Computed values

LAK predicts that rhombohedral ordered Hg0.25Mg0.75Te0.75Se0.25 (#160) has an average volume per atom of 33.5 Å3/atom.